DFT results

Formula & Space group & Method & Result \\
\hline
Ce2N2S & P-3m1 & DFT-r2SCAN & m$_e$* in the ab plane 7.6 mₑ; electron effective mass along the c axis 4.9 mₑ \\
InBeTlF$_4$ & P2$_1$/m & DFT-r2SCAN & hull distance 20 meV atom⁻¹; cohesive energy per atom 4.28 eV atom⁻¹; density 5.76 g/cm3; heat of formation with spin-orbit effects included -2.569 eV atom⁻¹ \\